DFT results

1. ZrO2 in the tetragonal P42/nmc phase with 3.12% calcium and 6.25% niobium substitution on the cation sublattice, stress-free, one quasi-random Zr29Nb2CaO64 cell: DFT-r2SCAN (remark: not checked against measurements) direction-averaged optical permittivity 5.10
2. polar orthorhombic (Pca21) HfO2 with Al on 3.12% of the cation sites and V on 3.12% of the cation sites, stress-free, one quasi-random Hf30AlVO64 cell: DFT-PBEsol (remark: not checked against measurements) direction-averaged optical permittivity 5.25
3. t-phase (P42/nmc) Hf0.5Zr0.5O2 with P dopants on 12.5% and compensating vacancies on 3.12% of the cation sublattice, stress-free, one quasi-random Zr14Hf13P4O64 cell: DFT (LDA) (remark: not checked against measurements; the tetragonal cell is distorted, and is tetragonal only on average) direction-averaged optical permittivity 4.96
4. nitrogen-doped HfO2, monoclinic P21/c polymorph, 9.38% anion-site substitution, 4.69% of O sites vacant as compensation, stress-free, Hf32O55N6 cell: DFT-PBEsol (remark: not checked against measurements) direction-averaged optical permittivity 5.22
5. vacancy-compensated N-doped tetragonal Hf0.5Zr0.5O2 (P42/nmc), with N on 6.25% of anion sites and vacancies on 3.12% of O sites, stress-free, one quasi-random Hf16Zr16O58N4 cell: DFT (LDA) (remark: not checked against measurements; the cell is held, and may deform if free) direction-averaged optical permittivity 5.63
6. HfO2 with the monoclinic P21/c structure and dual cation substitution by Al (6.25%) and V (6.25%), stress-free, one quasi-random Hf28Al2V2O64 cell: DFT (LDA) (remark: not checked against measurements) direction-averaged optical permittivity 5.32
7. ferroelectric orthorhombic phase of ZrO2 with 6.25% Ge on cation sites, the dopants filling neighbouring cation layers perpendicular to [010] one after another, stress-free, Zr30Ge2O64 cell: r²SCAN+rVV10 (remark: not checked against measurements) direction-averaged optical permittivity 4.99
8. Hf0.5Zr0.5O2 in the tetragonal P42/nmc phase with 6.25% cerium substitution on the cation sublattice, clamped to the polar phase's (111) plane at +2% biaxial strain, in its own lowest orientation, one quasi-random Hf15Zr15Ce2O64 cell: DFT-PBEsol (remark: not checked against measurements; the tetragonal cell is distorted, and is tetragonal only on average) direction-averaged optical permittivity 5.48